Calculated properties

gaseous AlMeI, name: iodo(methyl)aluminium / binary-encounter-Bethe (BEB) theory on G0W0 levels//ωB97X-D3(BJ) (remark: this method missed its lab check) / maximum of the total ionization cross section σ$_{ion}$(E) for electron collisions: 12.6 Å²
ZrHfO$_{4}$ (Pc), strontium–vacancy complex (SrHf–VO), polar orthorhombic phase, Hf and Zr in alternate (001) planes, charge +1, spin 1/2, on the O site with 2 Hf and 1 Zr at a mean 2.11 Å, about C1 symmetry, nucleus: Hf with 7 O at 2.09 to 2.23 Å, 3.81 Å from the atom with the most spin / PBEsol on HSE06 geometries (remark: this charge is never the stable one) / Voronoi atomic spin population ρ: 0.000 electrons
Cu diffusion along the coincidence interface of Ru(0001) with Ta-terminated WC-type TaN(0001), matched at 16:13 surface cells, rotated by 13.9°, TaN strained by 2.2% and 2.2% / GGA-PBEsol (remark: the same calculation in r2SCAN missed its lab check; an idealized interface; metastable, as the host can rebuild around the defect) / activation energy for migration of the Cu–vacancy pair on Ru sites along [2-1-10]: 2.50 eV / activation energy for migration of the Cu–vacancy pair on Ru sites along [01-10]: 2.50 eV
gaseous Ta(NEtMe), name: (ethylmethylamido)tantalum / G0W0@ωB97X-D3(BJ)//ωB97X-D3(BJ) (remark: not checked against measurements) / vertical ionization energy from occupied level 7 (counted from the HOMO, degenerate levels as one): 11.7 eV / vertical ionization energy from occupied level 8 (counted from the HOMO, degenerate levels as one): 12.7 eV / vertical ionization energy from occupied level 9 (counted from the HOMO, degenerate levels as one): 13.3 eV / vertical ionization energy from occupied level 10 (counted from the HOMO, degenerate levels as one): 14.1 eV / vertical ionization energy from occupied level 11 (counted from the HOMO, degenerate levels as one): 14.3 eV / vertical ionization energy from occupied level 12 (counted from the HOMO, degenerate levels as one): 15.0 eV
Dy2O3 (Ia-3), interstitial Pd / r²SCAN / palladium Bader net charge at a total defect charge of +4: 1.21 e / palladium Bader net charge at a total defect charge of +3: 0.94 e / palladium Bader net charge at a total defect charge of +1: 0.36 e / palladium Bader net charge at a total defect charge of 0: -0.10 e / palladium Bader net charge at a total defect charge of -2: -0.95 e
polar orthorhombic ZrO$_{2}$ (space group Pca2₁), clamped to the polar phase's (011) plane at +3% biaxial strain, in its own lowest orientation / HSE06 on r2SCAN+rVV10 geometries (remark: not checked against measurements) / highest occupied state relative to that of the polar Pca2_1 film (anion alignment): 0.00 eV / conduction-band-minimum shift from the polar Pca21 film's value, anion-aligned: 0.00 eV
cubic boron nitride, copper substitutional on boron, net spin 3 μB at charge +1 and 2 μB at charge 0 / HSE / E(+1/0) - E$_{VBM}$: 0.70 eV / E$_{CBM}$ - E(+1/0): 5.09 eV
insertion RhCl3(g) + GeH2(g) → Rh(GeH2Cl)Cl2(g) / ωB97X-D3(BJ) / Rh Hirshfeld charge (product): 0.35 e / Ge Hirshfeld charge (product): 0.28 e
4H-SiC, vacancy–vacancy complex (VC–VSi), in its lowest form at each charge / HSE (remark: the spin is unsure; not checked against measurements) / lowest diagonal component of the elastic dipole tensor in its principal axes, for charge state +1 and a Fermi level at the valence band edge (positive if it swells the crystal): -3.1 eV / P$_{2}$ (principal elastic dipole components ordered P$_{1}$ ≤ P$_{2}$ ≤ P$_{3}$, positive = expansive), q = +1, E$_{F}$ = E$_{VBM}$: 0.0 eV / largest principal elastic dipole component, q = +1, Fermi level referenced to and set at the VBM (positive sign for lattice dilation): 5.1 eV
H-terminated Si(110) (one H per surface Si atom), ordered monolayer of the alkyne C12H5F17 (Si-H* + R-C≡CH → Si-CH=CHR*, R = 1H,1H,2H,2H-perfluorodecyl), 3.19 molecules per nm², 2 per cell / rev-vdW-DF2 (remark: not checked against measurements) / reaction energy per molecule relative to the uncoated surface and gas-phase molecules (negative = favorable): -2.66 eV / ΔE$_{rxn}$ per unit area (vs uncoated surface + gas, negative if exothermic): -8.5 eV/nm²
HCOOH* → COOH* + H* on Ru(0001) already carrying 5.9 × 10¹⁴ Cl adatoms/cm², 1.02 nm² cell / r2SCAN+rVV10//rev-vdW-DF2 (remark: the same calculation in rev-vdW-DF2 missed its lab check on clean surfaces' barriers; any barrier to entering the layer is left out) / energy of the activated complex relative to the reactant in the gas phase: -0.27 eV
amorphous form of Ga$_{2}$O$_{3}$, Ga atom (with a share of the trapped electrons; neighbours O at 1.88, 1.95 and 1.97 Å; nearest metal Ga at 2.42 Å; 1.38 Å from the defect) at an O vacancy with one H 2.1 Å away (charge -1; as H on metal; the missing O was bonded to 3 Ga; the metals nearest to the vacant site are Ga at 1.4 Å, Ga at 1.6 Å, Ga at 2.2 Å, Ga at 3.2 Å and Ga at 3.6 Å) / r²SCAN (remark: a learned potential made the glass; metals trap two of the electrons) / defect-induced increase in the s-electron population of the atom's sphere: 0.14
diamond-cubic Ge, substitutional niobium (NbGe), charge +1, Nb relaxed off the site, like an interstitial beside a vacancy / r²SCAN (remark: rough, as its electronic state depends on the k-points) / on-site IFC of Nb (softest axis): 11.0 eV/Å² / middle eigenvalue of the on-site force-constant matrix of Nb: 13.5 eV/Å² / on-site force constant of Nb along the stiffest direction: 15.3 eV/Å²
rutile TiO2 with 1 Pb for Ti and 2 F for O in 16 formula units, lowest arrangement found, stress-free, space group C2, the ideal rutile cell's axes a ≤ b, single domain at 0 K and fixed strain / DFT-LDA (remark: the same calculation in r2SCAN+rVV10 missed its lab check; the rutile cell can't hold a distortion that may lower it; the gap is narrow, which makes responses unsure; undoped rutile TiO2 comes out much too soft) / effective dielectric constant along the c axis over a ±1 MV/cm field range: 171 / polarization change ΔP along c under an applied field of 1 MV/cm: 15.02 μC cm⁻² / c-axis energy storage density (ESD) at 1 MV/cm: 6.82 J/cm³
monoclinic HfO2 (P21/c), Mg on Hf's site next to interstitial H, net spin 1 μB at charge 0 and 0 μB at charge -1 / DD-r2SCAN (remark: one charge is never the lowest (negative U); such barriers missed their lab check, and real ones can be far lower) / classical e⁻ capture barrier (CCD curve crossing, q$_{initial}$ = 0): 2.22 eV
amorphous oxide of Ga and Zn in the atomic ratio 2:1, O atom (bonded to 2 Ga and 1 Zn; 3.85 Å from the defect) at an O vacancy (charge +2; the missing O was bonded to 2 Ga and 1 Zn; nearest metals Zn at 2.6 Å, Zn at 3.0 Å, Ga at 3.1 Å, Ga at 3.2 Å and Ga at 3.6 Å) / LAK on r2SCAN geometries (remark: such values missed their lab check; a learned potential made the glass) / nuclear quadrupole coupling constant C_Q of ¹⁷O: 5.07 MHz
amorphous SiO2 with 4.1 OH per nm², etch step (*O)3SiF + HF(g) + iPrOH(g) → (*O)2SiF2 + *OH + CH3(CH(CH3)(OH))(g) (HF breaking the Si-O back bond, with iPrOH as the proton's relay), at the Si that starts bonded to F at 1.58, O at 1.60, O at 1.61 and O at 1.63 Å, whose 1.61 Å bond breaks, 1.45 nm² cell / transition-state theory on RPBE//r2SCAN+rVV10 (remark: r2SCAN+rVV10 missed its lab check on barriers; a higher saddle may lie on the way; one patch of a glass that a learned potential made; one site of one small amorphous model; the reference surface relaxed to a lower form; the surface is metastable, as it has a lower form) / decadic logarithm of the barrier-crossing rate constant in s⁻¹ from the adsorbed state at 25 °C: -7.8 / decadic logarithm of the barrier-crossing rate constant in s⁻¹ from the adsorbed state at 250 °C: 0.7 / decadic logarithm of the barrier-crossing rate constant in s⁻¹ from the adsorbed state at 600 °C: 5.3
migration of Si along a Σ3 [1-10](111) symmetric tilt grain boundary in fcc-Ir / r²SCAN (remark: this method missed its lab check) / total activation energy for diffusion along [1-10]: 2.81 eV / total activation energy for diffusion along [11-2]: 2.81 eV / activation energy difference relative to bulk diffusion, along the easiest direction: -0.41 eV / segregation-corrected activation energy difference, Q$_{gb}$ + E$_{seg}$ − Q$_{bulk}$ (easiest direction): -0.53 eV
amorphous InGaZnO_x (In/Ga/Zn molar ratio 2/1/3), defect-free, quenched sample 6 / HSE06 ΔSCF on r2SCAN geometries (remark: such values missed their lab check; a learned potential made the glass) / shift in the average binding-energy separation (O 1s minus In 3d) with respect to crystalline In$_{2}$O$_{3}$: 0.05 eV / shift in the mean binding-energy separation (O 1s minus Ga 2p) with respect to crystalline β-Ga$_{2}$O$_{3}$: -0.52 eV / shift in the average binding-energy separation (O 1s minus Zn 2p) with respect to crystalline ZnO: -0.41 eV
amorphous Al2O3 on amorphous InGaZnO4, O atom (bonded to 2 Ga at 1.83 to 1.87 Å and 1 Zn at 2.04 Å; 2.1 Å from the defect's centre; 2.2 Å into the amorphous InGaZnO4 from the interface) at an O vacancy (charge +2; 3.9 Å into the amorphous InGaZnO4 from the interface) in a stack / HSE (remark: one small model of the interface; includes a wider rearrangement of the stack; an unsure alignment) / q_O (IAO, ground state): -0.90 e
bare GaN(10-10), ordered monolayer of the thiol C4H10S (R-SH → RS* + H*, R = butyl, H* on a surface anion) / BEEF-vdW on rev-vdW-DF2 geometries (remark: this kind of calculation missed its lab check) / coverage Γ of lowest E per molecule (tested at 2.43, 3.04 and 4.06): 2.43 molecules/nm²
zincblende GaP, cadmium–vacancy complex (CdGa–VP), in its lowest form at each charge / r²SCAN (remark: not checked against measurements) / algebraically smallest eigenvalue of P$_{ij}$, the elastic dipole tensor, in the 0 charge state (positive if the crystal expands): -10.0 eV / middle principal value of the elastic dipole tensor P$_{ij}$ at q = 0 (positive = expands the crystal): -3.4 eV / elastic dipole tensor, max. principal value (q = 0, > 0 for expansion): -3.4 eV
surface reaction HCHO(ads) → CH$_{2}$(ads) + O(ads) on Mo(110) precovered with 2.3 ethylcyclopentadienyl groups per nm², 1.75 nm² cell / harmonic transition-state theory on rev-vdW-DF2 (remark: this method missed its lab check on clean surfaces' barriers) / decadic logarithm of the forward rate coefficient in s⁻¹ at 200 °C: 8.5 / decadic logarithm of the forward rate coefficient in s⁻¹ at 300 °C: 9.3 / decadic logarithm of the forward rate coefficient in s⁻¹ at 400 °C: 9.9 / log10 of the reverse rate constant in s⁻¹ at 300 °C, per site at unit coverages: -4.8
uncovered (110) surface of SnO$_{2}$ with the rutile structure, ordered monolayer of the carboxylic acid C7H6O2 (R-COOH → RCOO* + H*, R = phenyl, H* on a surface anion), 4.66 molecules per nm², 2 per cell / BEEF-vdW on rev-vdW-DF2 geometries (remark: not checked against measurements; sensitive to the slab's thickness) / reaction energy per molecule relative to the uncoated surface and gas-phase molecules (negative = favorable): -1.74 eV